Computed values

Formula & Case & Functional & Remark & Shortest Re-Re bond length in the cluster [Å] & min. distance to a surface oxygen atom [Å] & Q_Bader of the cluster [e] & Cluster-projected net spin moment, Hirshfeld scheme [μB] & Adhesion energy relative to the free cluster frozen in its supported geometry (positive = bound) [eV] \\
\hline
clean m-HfO₂(1̄11) surface with an adsorbed Re_5 cluster & most stable isomer lying flat on the surface & r²SCAN+rVV10 & the flat form isn't level & 2.33 & 2.02 & 0.57 & 1.1 & 9.03 \\